Q: What does PBEsol on HSE06 geometries give for a Co atom occupying a Ga lattice site in hexagonal gallium nitride (charge -1, spin 3/2, about C3v symmetry, nucleus: Ga with 4 N at 1.91 to 1.97 Å, 3.17 Å from the atom with the most spin, mean of 3 alike) (remark: the isotropic part lacks core polarization)?
A: The isotropic ⁶⁹Ga hyperfine coupling a is 5.08 MHz and the axial ⁶⁹Ga hyperfine coupling b (A∥ = a + 2b) is 0.73 MHz.